Computed values

We ran PBE on Ge1 Ru1 (F-43m, #216) and found that its E_f is 0.54 eV atom⁻¹.
We ran PBEsol on O6 Sn1 Sr2 Ti1 (P4/mmm, #123) and found that its E_f is -2.75 eV atom⁻¹.
We ran PET-OMAD-S (machine-learned potential) on Se3 Y4 (R-3m, #166) and found that its E_f is -1.60 eV atom⁻¹.
We ran PET-OMat-S (machine-learned potential) on a sheet of Sn2SeS and found that its E_f is -0.42 eV atom⁻¹.
We ran PBE on Hf3MoSi4 (Pm) and found that its E_f is -0.63 eV atom⁻¹.
We ran r²SCAN on Cr2CoGa (Fm-3m) (remark: doubtful: it includes the strain energy of another functional's geometry) and found that its E_f is 0.08 eV atom⁻¹.
When ordered Ga0.875Al0.125As (P-4m2, #115) is calculated with PBE (remark: doubtful: it includes the strain energy of another functional's geometry), the E_f is -0.35 eV atom⁻¹.
When Ge1 Hf2 Nb1 O8 (Pmm2, #25) is calculated with PBEsol, the E_f is -2.81 eV atom⁻¹.
When ordered Hg0.25Zn0.75S (P3m1, #156) is calculated with PBE, the E_f is -0.63 eV atom⁻¹.
When Ti1 W1 (Cmmm, #65) is calculated with r²SCAN, the E_f is 0.00 eV atom⁻¹.
When Al2 Hf1 O6 Sn1 (P4/mmm, #123) is calculated with r²SCAN, the E_f is -2.66 eV atom⁻¹.
When ordered HgS0.25Se0.25Te0.5 (Amm2, #38) is calculated with r²SCAN (remark: doubtful: it includes the strain energy of another functional's geometry), the E_f is -0.18 eV atom⁻¹.
When ordered Cd0.75Zn0.25Se (R-3m, #166) is calculated with PBEsol, the E_f is -0.45 eV atom⁻¹.
We ran PBE on Li2 Ni1 Sn2 (I41/amd, #141) and found that its E_f is -0.34 eV atom⁻¹.
When Si4 Ta3 Ti1 (Pm-3m, #221) is calculated with PET-OMat-S (machine-learned potential), the E_f is -0.17 eV atom⁻¹.
When RePBr (P-6m2) is calculated with MACE-MPA-0 (machine-learned potential) (remark: doubtful: it includes the strain energy of another functional's geometry), the E_f is 0.25 eV atom⁻¹.
When Cu2InGaS4 (I-4) is calculated with PBEsol, the E_f is -0.56 eV atom⁻¹.
When Ag1 Hf2 In1 O6 (I-42m, #121) is calculated with PBE, the E_f is -2.36 eV atom⁻¹.
When ordered Cs0.5Na0.5I (P-3m1, #164) is calculated with PBEsol, the E_f is -1.53 eV atom⁻¹.
We ran rev-vdW-DF2 on Pt1 S1 Se3 Sn1 (Pm, #6) (remark: doubtful: it includes the strain energy of another functional's geometry) and found that its E_f is -0.37 eV atom⁻¹.
We ran PBE+U on As2 Fe1 O8 Sr2 (C2/m, #12) and found that its E_f is -2.37 eV atom⁻¹.
We ran PET-OMat-S+D3(BJ) (machine-learned potential) on ordered Cd0.5Zn0.5Te (P3m1, #156) and found that its E_f is -0.35 eV atom⁻¹.
We ran LDA on Al2 Ge2 Ni7 (P-6m2, #187) (remark: doubtful: it includes the strain energy of another functional's geometry) and found that its E_f is -0.41 eV atom⁻¹.
When ordered Hf0.5Zr0.5NbO4 (P2, #3) is calculated with TPSS (remark: doubtful: it includes the strain energy of another functional's geometry), the E_f is -2.88 eV atom⁻¹.
When O5 Ti1 W1 (Pmma, #51) is calculated with PBE, the E_f is -2.37 eV atom⁻¹.
We ran PBE+D3(BJ) on Cl2 F1 Li3 (I4/mmm, #139) (remark: doubtful: it includes the strain energy of another functional's geometry) and found that its E_f is -2.25 eV atom⁻¹.
We ran PET-OMAD-S (machine-learned potential) on Bi1 Se3 (R3m, #160) and found that its E_f is 0.06 eV atom⁻¹.
We ran MACE-MPA-0 (machine-learned potential) on C1 N1 Nb1 W1 (P3m1, #156) and found that its E_f is -0.39 eV atom⁻¹.
When BiSbTe3 (R3m) is calculated with SevenNet-l3i5+D3(BJ) (machine-learned potential), the E_f is -0.19 eV atom⁻¹.
When B4 Cr1 Ru10 V5 (P4/m, #83) is calculated with PBE, the E_f is -0.31 eV atom⁻¹.
We ran PET-OMat-S (machine-learned potential) on Co1 Fe2 Ni1 (P4/mmm, #123) (remark: doubtful: it relaxed to a cell whose proportions differ from the given one's by over 8%) and found that its E_f is -0.01 eV atom⁻¹.
When InGaAlP3 (P63mc) is calculated with PBEsol, the E_f is -0.36 eV atom⁻¹.